Simulation summary

At the r2SCAN level, ordered BaIn1.5Ga0.5 in Cm, #8 shows a formation enthalpy of -0.61 eV/atom.
According to r2SCAN, B4CaHfRu6 in Pmmm, #47 has a Ca-3d N(EF) per eV per Ca atom of 0.089, a Hf-5d N(EF) per eV per Hf atom of 0.33, a Ru-4d N(EF) per eV per Ru atom of 0.96 and a B-2p N(EF) per eV per B atom of 0.12.
According to r2SCAN, GeSc6Sn2 in P-62m, #189 has a CIE L* of 74, an a* value of 0.00, a CIE b* of 1 and a CIELAB chroma C* of 1.
According to r2SCAN, HfMnP in Pnma, #62 has a shear modulus of 119 GPa, a Young modulus of 292 GPa, a negative ratio of transverse to axial strain of 0.23, a volumetric mass density of 10.2 g/cm³, a K of 177 GPa and a universal elastic anisotropy (AU) of 0.30.